Relaxed structures from a DFT study of Rh on Si's site in SiC (F-43m); 3C polytype

They can include metastable forms, forms that only their symmetry keeps from distorting, and reference structures, such as a clean host or a free molecule. Many lattices were held, and may come from another functional. Learned potentials proposed many of the starting structures, and made any amorphous part.

A supercell with the defect (108 C, 1 Rh and 107 Si atoms, charge -1, net moment 2 μB), relaxed in HSE06:
216
Lattice="0 13.0701 0 -13.0701 0 0 0 0 13.0701" pbc="T T T"
Si -8.725 0.001 -0.001
Si -4.344 -0.001 0
Si -10.9 2.192 0
Si -6.535 2.175 0
Si -2.168 2.19 0.003
Si -8.709 4.359 0
Si -4.359 4.358 0.001
Si 0 4.359 0.001
Si -10.89 6.535 0
Si -6.535 6.535 0
Si -2.18 6.535 0
Si -8.71 8.711 -0.001
Si -4.361 8.711 0
Si 0 8.711 0
Si -6.535 10.895 0
Si -2.171 10.877 0.004
Rh -13.068 13.068 0.002
C -7.629 1.088 1.088
C -3.255 1.089 1.091
C -9.792 3.278 1.091
C -5.445 3.265 1.09
C -1.091 3.283 1.098
C -11.979 5.447 1.091
C -7.621 5.448 1.09
C -3.272 5.449 1.091
C -9.799 7.622 1.09
C -5.45 7.623 1.09
C -1.091 7.623 1.091
C -11.98 9.789 1.095
C -7.626 9.805 1.089
C -3.279 9.791 1.093
C -9.818 11.981 1.088
C -5.442 11.982 1.088
C -11.939 1.186 1.181
C -1.137 11.886 1.186
Si -10.901 0.002 2.191
Si -6.535 0 2.175
Si -8.715 2.18 2.178
Si -4.35 2.175 2.176
Si -0.01 2.2 2.201
Si -10.892 4.358 2.182
Si -6.534 4.355 2.179
Si -2.181 4.363 2.181
Si -8.712 6.535 2.179
Si -4.36 6.536 2.179
Si 0 6.535 2.18
Si -10.891 8.709 2.178
Si -6.537 8.716 2.178
Si -2.179 8.712 2.183
Si -13.064 10.869 2.201
Si -8.722 10.895 2.174
Si -4.356 10.891 2.18
Si -2.171 13.068 2.193
C -9.794 1.092 3.276
C -5.446 1.09 3.266
C -1.092 1.095 3.283
C -11.982 3.29 3.29
C -7.623 3.268 3.268
C -3.268 3.269 3.27
C -9.799 5.447 3.269
C -5.447 5.446 3.268
C -1.092 5.45 3.272
C -11.979 7.621 3.271
C -7.624 7.625 3.268
C -3.272 7.622 3.27
C -9.803 9.802 3.268
C -5.448 9.802 3.268
C -1.09 9.779 3.291
C -11.98 11.975 3.28
C -7.626 11.981 3.264
C -3.279 11.979 3.279
Si -8.71 0.001 4.358
Si -4.362 0 4.36
Si 0 0 4.359
Si -10.893 2.183 4.358
Si -6.534 2.179 4.355
Si -2.18 2.179 4.362
Si -8.711 4.357 4.356
Si -4.358 4.357 4.357
Si -0.002 4.368 4.368
Si -10.889 6.534 4.358
Si -6.535 6.535 4.357
Si -2.182 6.536 4.359
Si -13.069 8.702 4.368
Si -8.713 8.715 4.355
Si -4.359 8.714 4.357
Si -10.891 10.892 4.361
Si -6.537 10.892 4.354
Si -2.179 10.888 4.358
C -11.979 1.09 5.447
C -7.621 1.09 5.447
C -3.272 1.09 5.449
C -9.799 3.269 5.447
C -5.446 3.268 5.446
C -7.623 5.446 5.446
C -3.271 5.446 5.447
C -9.8 7.624 5.446
C -5.447 7.624 5.446
C -11.979 9.799 5.449
C -7.624 9.802 5.445
C -3.272 9.801 5.448
C -9.799 11.98 5.447
C -5.45 11.98 5.448
C -1.091 11.979 5.447
C -1.092 3.271 5.45
C -11.979 5.452 5.451
C -1.092 7.618 5.452
Si -10.89 0 6.535
Si -6.535 0 6.535
Si -2.179 0 6.535
Si -8.711 2.179 6.534
Si -4.359 2.179 6.537
Si 0 2.179 6.535
Si -10.889 4.358 6.534
Si -6.535 4.357 6.535
Si -2.181 4.358 6.536
Si -8.711 6.535 6.535
Si -4.359 6.535 6.536
Si 0 6.535 6.535
Si -10.889 8.712 6.535
Si -6.535 8.713 6.535
Si -2.182 8.712 6.535
Si -8.711 10.891 6.535
Si -4.359 10.891 6.535
Si 0 10.891 6.535
C -9.798 1.09 7.621
C -5.448 1.09 7.624
C -1.09 1.09 7.623
C -11.978 3.271 7.62
C -7.623 3.268 7.625
C -3.27 3.269 7.624
C -9.799 5.446 7.624
C -5.446 5.446 7.625
C -1.091 5.451 7.619
C -11.979 7.618 7.618
C -7.623 7.624 7.624
C -3.27 7.624 7.624
C -9.799 9.801 7.622
C -5.446 9.802 7.625
C -1.092 9.799 7.62
C -11.979 11.979 7.623
C -7.62 11.98 7.622
C -3.271 11.98 7.622
Si -8.708 0 8.71
Si -4.359 0 8.712
Si 0.001 0 8.711
Si -10.888 2.18 8.707
Si -6.535 2.179 8.716
Si -2.176 2.182 8.713
Si -13.067 4.367 8.703
Si -8.711 4.357 8.714
Si -4.358 4.356 8.715
Si -10.888 6.536 8.712
Si -6.535 6.535 8.713
Si -2.181 6.534 8.713
Si -8.711 8.714 8.713
Si -4.357 8.714 8.714
Si -0.002 8.702 8.702
Si -10.892 10.888 8.712
Si -6.533 10.892 8.715
Si -2.179 10.891 8.708
C -11.977 1.096 9.787
C -7.624 1.09 9.805
C -3.274 1.091 9.795
C -9.802 3.269 9.801
C -5.446 3.267 9.803
C -1.087 3.288 9.782
C -11.978 5.45 9.799
C -7.623 5.445 9.802
C -3.27 5.446 9.802
C -9.799 7.623 9.8
C -5.446 7.624 9.802
C -1.092 7.62 9.799
C -11.981 9.779 9.779
C -7.622 9.802 9.802
C -3.267 9.801 9.802
C -9.791 11.979 9.791
C -5.444 11.98 9.805
C -1.09 11.974 9.789
Si -10.899 -0.001 10.877
Si -6.535 0 10.895
Si -2.167 -0.001 10.881
Si -13.057 2.199 10.871
Si -8.719 2.176 10.894
Si -4.354 2.178 10.893
Si -10.889 4.363 10.891
Si -6.535 4.355 10.892
Si -2.176 4.356 10.889
Si -8.711 6.536 10.891
Si -4.358 6.534 10.891
Si 0 6.535 10.891
Si -10.892 8.712 10.887
Si -6.534 8.715 10.891
Si -2.179 8.708 10.892
Si -8.714 10.892 10.89
Si -4.349 10.894 10.895
Si -0.008 10.869 10.87
C -1.127 1.181 11.892
C -11.936 11.888 11.883
C -9.815 1.09 11.98
C -5.441 1.088 11.983
C -11.977 3.283 11.974
C -7.624 3.265 11.98
C -3.275 3.275 11.981
C -9.798 5.449 11.98
C -5.448 5.446 11.981
C -1.09 5.446 11.98
C -11.979 7.623 11.98
C -7.621 7.623 11.98
C -3.271 7.622 11.98
C -9.793 9.793 11.977
C -5.445 9.805 11.98
C -1.092 9.788 11.975
C -7.628 11.982 11.982
C -3.253 11.979 11.982
Si -10.901 10.878 13.067

A supercell with the defect (108 C, 1 Rh and 107 Si atoms, charge -1), relaxed in HSE06:
216
Lattice="0 13.0701 0 -13.0701 0 0 0 0 13.0701" pbc="T T T"
Si -8.722 0 0
Si -4.348 0 0
Si -10.904 2.166 0.005
Si -6.535 2.176 0
Si 0 4.348 0
Si -8.716 4.354 0.001
Si -10.894 6.535 0
Si -6.535 6.535 0
Si -2.177 6.535 0
Si -4.355 8.715 0.002
Si 0 8.722 0
Si -6.535 10.893 0
Si -2.169 10.901 0.008
Rh -0.004 13.066 0
C -7.627 1.088 1.088
C -3.258 1.086 1.094
C -9.804 3.266 1.093
C -5.445 3.267 1.088
C -1.087 3.258 1.094
C -11.982 5.443 1.088
C -7.625 5.445 1.089
C -3.267 5.445 1.089
C -9.803 7.625 1.088
C -5.446 7.624 1.089
C -1.089 7.627 1.088
C -11.984 9.812 1.094
C -7.625 9.803 1.089
C -3.268 9.802 1.095
C -9.812 11.983 1.094
C -5.443 11.981 1.088
C -11.945 1.125 1.218
C -1.13 11.94 1.223
Si -6.535 0 2.175
Si -2.181 0.012 2.219
Si -8.714 2.175 2.181
Si -4.352 2.178 2.176
Si -0.013 2.179 2.217
Si -10.895 4.356 2.181
Si -6.534 4.356 2.177
Si -2.178 4.352 2.176
Si -8.714 6.536 2.177
Si -4.357 6.534 2.177
Si 0 6.535 2.175
Si -10.892 8.718 2.176
Si -6.536 8.713 2.177
Si -2.176 8.712 2.182
Si -13.058 10.889 2.219
Si -8.718 10.892 2.176
Si -4.358 10.894 2.182
Si -10.891 13.057 2.217
C -9.783 1.089 3.283
C -5.447 1.092 3.265
C -1.099 1.098 3.306
C -11.981 3.287 3.283
C -7.623 3.27 3.265
C -3.269 3.269 3.27
C -9.801 5.447 3.265
C -5.447 5.446 3.266
C -1.092 5.447 3.265
C -11.979 7.623 3.265
C -7.624 7.624 3.266
C -3.27 7.622 3.267
C -9.802 9.801 3.27
C -5.448 9.8 3.267
C -1.09 9.781 3.285
C -11.973 11.972 3.306
C -7.623 11.978 3.265
C -3.289 11.98 3.285
Si -4.369 0.002 4.365
Si 0 0 4.371
Si -10.89 2.181 4.357
Si -6.535 2.181 4.354
Si -2.185 2.185 4.373
Si -8.712 4.358 4.354
Si -4.359 4.358 4.356
Si -0.002 4.367 4.363
Si -10.889 6.535 4.354
Si -6.535 6.535 4.356
Si -2.181 6.534 4.354
Si -13.068 8.701 4.365
Si -8.712 8.711 4.356
Si -4.359 8.711 4.355
Si -10.885 10.885 4.373
Si -6.536 10.889 4.354
Si -2.181 10.889 4.358
Si -8.703 13.068 4.363
C -11.977 1.093 5.45
C -7.618 1.091 5.448
C -9.799 3.271 5.446
C -5.447 3.27 5.445
C -7.624 5.446 5.445
C -3.27 5.447 5.446
C -11.979 5.452 5.448
C -9.8 7.623 5.445
C -5.447 7.623 5.446
C -1.091 7.618 5.449
C -7.623 9.8 5.446
C -3.272 9.798 5.447
C -5.453 11.979 5.449
C -3.277 1.092 5.452
C -1.092 3.276 5.452
C -11.978 9.793 5.452
C -9.794 11.978 5.452
C -1.093 11.977 5.45
Si -10.887 0 6.535
Si -6.535 0 6.535
Si -2.183 0 6.535
Si -8.709 2.181 6.532
Si -4.362 2.181 6.538
Si 0 2.183 6.535
Si -10.889 4.361 6.532
Si -6.535 4.358 6.535
Si -2.181 4.362 6.538
Si -8.712 6.535 6.535
Si -4.358 6.535 6.535
Si 0 6.535 6.535
Si -10.889 8.708 6.538
Si -6.535 8.712 6.535
Si -2.181 8.708 6.533
Si -8.709 10.889 6.538
Si -4.362 10.889 6.533
Si 0 10.887 6.535
C -9.793 1.092 7.618
C -5.452 1.091 7.621
C -1.093 1.093 7.62
C -11.978 3.277 7.618
C -7.623 3.27 7.624
C -3.271 3.271 7.623
C -9.8 5.447 7.624
C -5.447 5.446 7.624
C -1.091 5.452 7.621
C -11.979 7.618 7.621
C -7.624 7.623 7.624
C -3.27 7.623 7.625
C -9.799 9.799 7.623
C -5.447 9.8 7.625
C -1.092 9.794 7.619
C -11.977 11.977 7.62
C -7.618 11.979 7.621
C -3.276 11.978 7.619
Si -8.702 0.003 8.706
Si 0 0 8.699
Si -10.885 2.185 8.697
Si -6.536 2.181 8.716
Si -2.181 2.181 8.713
Si -13.067 4.368 8.706
Si -8.712 4.359 8.714
Si -4.358 4.359 8.715
Si -10.889 6.534 8.716
Si -6.535 6.535 8.715
Si -2.181 6.536 8.716
Si -8.712 8.712 8.715
Si -4.358 8.712 8.715
Si -0.002 8.702 8.707
Si -10.889 10.889 8.713
Si -6.534 10.889 8.716
Si -2.185 10.885 8.698
Si -4.368 13.068 8.707
C -11.972 1.098 9.763
C -7.623 1.092 9.805
C -3.288 1.09 9.787
C -9.801 3.269 9.8
C -5.447 3.27 9.804
C -1.089 3.288 9.786
C -11.978 5.447 9.805
C -7.624 5.446 9.804
C -3.27 5.447 9.804
C -9.8 7.623 9.804
C -5.446 7.624 9.804
C -1.091 7.624 9.806
C -11.98 9.783 9.787
C -7.623 9.8 9.804
C -3.268 9.802 9.801
C -9.782 11.981 9.786
C -5.446 11.979 9.806
C -1.098 11.972 9.765
Si -10.89 0.013 10.851
Si -6.535 0 10.895
Si -13.057 2.181 10.851
Si -8.717 2.178 10.894
Si -4.357 2.176 10.889
Si -10.892 4.353 10.894
Si -6.536 4.357 10.893
Si -2.175 4.357 10.889
Si -8.714 6.534 10.893
Si -4.356 6.536 10.893
Si 0 6.535 10.895
Si -10.895 8.713 10.889
Si -6.534 8.714 10.893
Si -2.178 8.718 10.895
Si -8.713 10.895 10.889
Si -4.352 10.892 10.895
Si -0.012 10.89 10.853
Si -2.18 13.058 10.853
C -1.127 1.129 11.85
C -11.942 11.943 11.85
C -9.812 1.087 11.976
C -5.443 1.088 11.982
C -11.983 3.258 11.976
C -7.625 3.267 11.982
C -3.267 3.267 11.977
C -9.803 5.445 11.982
C -5.445 5.446 11.981
C -1.088 5.443 11.982
C -11.982 7.627 11.982
C -7.624 7.625 11.981
C -3.267 7.626 11.982
C -9.803 9.804 11.977
C -5.444 9.803 11.982
C -1.087 9.813 11.977
C -7.627 11.982 11.982
C -3.257 11.984 11.977
Si -2.167 2.168 13.064
Si -4.354 4.355 13.069
Si -8.716 8.716 13.069
Si -10.903 10.903 13.064
